| Formula | System | Functional | Remark | Result |
|---|---|---|---|---|
| Sr-site-substituted SrZrO$_{3}$ in the perovskite structure (6 Ba per 8 f.u.) | single quasirandom supercell with P21/m symmetry at zero stress | DFT-LDA | not checked against measurements | calculated bandgap energy 3.4 eV |
| centrosymmetric orthorhombic (Pbcn) Hf$_{0.5}$Zr$_{0.5}$O$_{2}$ with Gd dopants on 6.25% and Ta dopants on 6.25% of the metal sites | cell and ions relaxed to zero stress, single Hf$_{14}$Zr$_{14}$Gd$_{2}$Ta$_{2}$O$_{64}$ SQS cell | r2SCAN+rVV10 | not checked against measurements; 4f levels left out | calculated bandgap energy (counting any defect levels) 4.7 eV |
| polar orthorhombic Hf$_{0.5}$Zr$_{0.5}$O$_{2}$ with Ti substituting for 3.12% of the cations | stress-free, single Zr$_{16}$Hf$_{15}$TiO$_{64}$ special quasirandom structure, collective polarization reversal through the nonpolar tetragonal intermediate | HSE06 on r2SCAN+rVV10 geometries | - | calculated bandgap energy (at the transition state) 5.0 eV |
| (La, Na) co-doped SrTiO$_{3}$ perovskite (1 La and 1 Na on Sr sites per 8 f.u.) | most stable configuration found, fully relaxed cell, C2 symmetry | HSE06 on r2SCAN+rVV10 geometries | not checked against measurements | calculated bandgap energy 3.6 eV |
| polar Pca2₁ ZrO$_{2}$ with cation-site fractions of 3.12% Ca and 6.25% Ta | σ = 0, one Zr$_{29}$Ta$_{2}$CaO$_{64}$ SQS supercell, coherent polarization reversal with polar/spacer layer exchange | HSE06 on r2SCAN+rVV10 geometries | the band's highest image may be no saddle; another path to the same state is lower | calculated bandgap energy (at the transition state) 5.8 eV |
| rutile TiO$_{2}$ supercell (16 formula units) containing 2 interstitial H plus 1 Sr substituting for Ti | most stable configuration found, fully relaxed cell, P1 symmetry | GGA-PBEsol | not checked against measurements; the rutile cell can't hold a distortion that may lower it | calculated bandgap energy 2.1 eV |
| (Al, Y)-codoped Hf$_{0.5}$Zr$_{0.5}$O$_{2}$ in the antipolar Pbca structure (3.12% and 3.12% cation substitution, respectively, with compensating vacancies at 1.56% of O sites) | cell and ions relaxed to zero stress, single Hf$_{15}$Zr$_{15}$AlYO$_{63}$ SQS cell | HSE06 on r2SCAN+rVV10 geometries | not checked against measurements | calculated bandgap energy (counting any defect levels) 5.4 eV |
| perovskite SrTiO3 | (110) film clamped to the lattice of CaRuO3, space group Imm2 | HSE06 on r2SCAN+rVV10 geometries | not checked against measurements | calculated bandgap energy 3.5 eV |
| parallel bilayer of CdI2-type PbCl2 on InSe in AbbA BcA stacking | stacking sequence read from the bottom up, capital letters denote anions, lattice-matched by strain | HSE06 on r2SCAN+rVV10 geometries | not checked against measurements | calculated bandgap energy 2.1 eV |
| Sr$_{3}$Ti$_{2}$O$_{7}$:Hf (Ruddlesden-Popper structure, 1 Hf in place of Ti per 2 f.u.) | C2, fully optimized at zero pressure | DD-PBE0 on r2SCAN+rVV10 geometries | not checked against measurements | calculated bandgap energy 3.8 eV |
| Pca21-phase Hf$_{0.5}$Zr$_{0.5}$O$_{2}$ with calcium on 3.12% of its cation sites, 1.56% of its O sites vacant to compensate and a further 3.12% vacant without compensation | cell and ions relaxed to zero stress, single Zr$_{16}$Hf$_{15}$CaO$_{61}$ SQS cell | HSE | not checked against measurements | calculated bandgap energy (counting any defect levels) 1.8 eV |
| polar orthorhombic Hf$_{0.5}$Zr$_{0.5}$O$_{2}$ with Ce substituting for 12.5% of the cations | (001)-oriented film at -2% biaxial strain, single Hf$_{14}$Zr$_{14}$Ce$_{4}$O$_{64}$ special quasirandom structure | r²SCAN | not checked against measurements | calculated bandgap energy (counting any defect levels) 2.4 eV |
| polar Pca2₁ ZrO$_{2}$ with cation-site fractions of 12.5% In and 12.5% Nb | cell and ions relaxed to zero stress, single Zr$_{24}$In$_{4}$Nb$_{4}$O$_{64}$ SQS cell | HSE06 on r2SCAN+rVV10 geometries | not checked against measurements | calculated bandgap energy (counting any defect levels) 4.6 eV |
| wurtzite Al0.75Sc0.25N with Ti on 12.5% of the cation sites and compensating vacancies on 4.17% of the cation sites | stress-free, one quasi-random Al28Sc12Ti6N48 cell | HSE | this method missed its lab check | calculated bandgap energy (counting any defect levels) 3.4 eV |
| polar Pca2₁ orthorhombic Hf$_{0.5}$Zr$_{0.5}$O$_{2}$ | coherent with the (001) plane of the polar phase at 0% biaxial strain, in its own most stable orientation, one SQS supercell (Hf$_{16}$Zr$_{16}$O$_{64}$) | HSE06 on r2SCAN+rVV10 geometries | not checked against measurements | calculated bandgap energy 5.7 eV |
| ZrO$_{2}$ with the monoclinic P21/c structure, Sm acceptors on 12.5% of the cation sublattice, O-site vacancies (3.12%) providing charge compensation | cell and ions relaxed to zero stress, single Zr$_{28}$Sm$_{4}$O$_{62}$ SQS cell | HSE06 on r2SCAN+rVV10 geometries | not checked against measurements; 4f levels left out | calculated bandgap energy (counting any defect levels) 5.1 eV |
| B1 MgO with 1 substitutional Be on the Mg sublattice per 16-formula-unit supercell | epitaxial (001) film fully strained on NbN, monoclinic Cm phase | r2SCAN+rVV10 | not checked against measurements | calculated bandgap energy 4.8 eV |
| 5-layer stack of WSe2 in AbA CaC AcA BaB AbA stacking | sites labeled bottom to top, uppercase for anions and lowercase for cations | r2SCAN+rVV10 | not checked against measurements | calculated bandgap energy 1.2 eV |
| perovskite SrTiO3 with 1 Hf for Ti in 4 formula units | (110) film at 0% biaxial strain, space group P1 | HSE06 on r2SCAN+rVV10 geometries | not checked against measurements; for one orientation of the dopants | calculated bandgap energy 3.8 eV |
| perovskite CaTiO3 | (110) film at -2% biaxial strain, space group Pnma | r2SCAN+rVV10 | not checked against measurements | calculated bandgap energy 2.9 eV |
| wurtzite GaN with Be on 16.7% of the cation sites and Zr on 16.7% of the cation sites | stress-free, one quasi-random Ga32Be8Zr8N48 cell | HSE | this method missed its lab check | calculated bandgap energy (counting any defect levels) 3.3 eV |
| wurtzite AlN | (0001) film at +3% biaxial strain | r²SCAN | the same calculation in HSE06 missed its lab check | calculated bandgap energy 4.3 eV |
| Ce-doped tetragonal ZrO$_{2}$ (P42/nmc) with 6.25% of the cation sites substituted | coherent with the (111) plane of the polar phase at +1% biaxial strain, in its own most stable orientation, one SQS supercell (Zr$_{30}$Ce$_{2}$O$_{64}$) | r2SCAN+rVV10 | not checked against measurements | calculated bandgap energy (counting any defect levels) 2.7 eV |
| tetragonal (P42/nmc) Hf0.5Zr0.5O2 with La on 12.5% of the cation sites, Ce on 6.25% of the cation sites and compensating vacancies on 3.12% of the O sites | stress-free, one quasi-random Hf13Zr13La4Ce2O62 cell | DFT-LDA | not checked against measurements; the tetragonal cell is distorted, and is tetragonal only on average | calculated bandgap energy (counting any defect levels) 1.8 eV |
| scandium-doped HfO$_{2}$ in the polar Pca2_1 phase, Sc on 6.25% of cation sites with compensating V_O on 1.56% of O sites | σ = 0, one Hf$_{30}$Sc$_{2}$O$_{63}$ SQS supercell, coherent polarization reversal with polar/spacer layer exchange | HSE06 on r2SCAN+rVV10 geometries | another path to the same state is lower | calculated bandgap energy (at the transition state) 5.4 eV |
| antipolar orthorhombic (Pbca) ZrO2 with Sc on 6.25% of the cation sites and compensating vacancies on 1.56% of the O sites | clamped to the polar phase's (001) plane at 0% biaxial strain, in its own lowest orientation, one quasi-random Zr30Sc2O63 cell | HSE06 on r2SCAN+rVV10 geometries | not checked against measurements | calculated bandgap energy (counting any defect levels) 5.0 eV |
| Al-doped tetragonal (P42/nmc) Hf$_{0.5}$Zr$_{0.5}$O$_{2}$ with Al on 6.25% of cation sites and compensating vacancies on 1.56% of O sites | cell and ions relaxed to zero stress, single Hf$_{15}$Zr$_{15}$Al$_{2}$O$_{63}$ SQS cell | HSE06 on r2SCAN+rVV10 geometries | not checked against measurements | calculated bandgap energy (counting any defect levels) 5.8 eV |
| wurtzite GaN with Zn on 16.7% of the cation sites and Hf on 16.7% of the cation sites | stress-free, one quasi-random Ga32Zn8Hf8N48 cell | GGA-PBEsol | the same calculation in HSE06 missed its lab check | calculated bandgap energy (counting any defect levels) 1.3 eV |
| manganese-doped ZrO$_{2}$ in the polar Pca2_1 phase, Mn on 6.25% of cation sites with compensating V_O on 3.12% of O sites | zero stress, single Zr$_{30}$Mn$_{2}$O$_{62}$ SQS, lowest-energy unconstrained switching path found, 32 f.u. reversed | HSE06 on r2SCAN+rVV10 geometries | - | calculated bandgap energy (at the transition state) 3.7 eV |
| w-Al$_{0.67}$Sc$_{0.33}$N:La with La at 8.33% of cation sites | (0001)-oriented film at 0% biaxial strain, single Al$_{28}$Sc$_{16}$La$_{4}$N$_{48}$ special quasirandom structure | r2SCAN+rVV10 | the same calculation in HSE06 missed its lab check | calculated bandgap energy (counting any defect levels) 3.0 eV |
| Cr-doped tetragonal (P42/nmc) ZrO$_{2}$ with Cr on 6.25% of cation sites and compensating vacancies on 1.56% of O sites | cell and ions relaxed to zero stress, single Zr$_{30}$Cr$_{2}$O$_{63}$ SQS cell | HSE06 on r2SCAN+rVV10 geometries | not checked against measurements | calculated bandgap energy (counting any defect levels) 3.8 eV |
| In,Ta co-doped antipolar orthorhombic Pbca HfO$_{2}$ with 6.25% In and 6.25% Ta on the cation sites | cell and ions relaxed to zero stress, single Hf$_{28}$In$_{2}$Ta$_{2}$O$_{64}$ SQS cell | r²SCAN | not checked against measurements | calculated bandgap energy (counting any defect levels) 4.3 eV |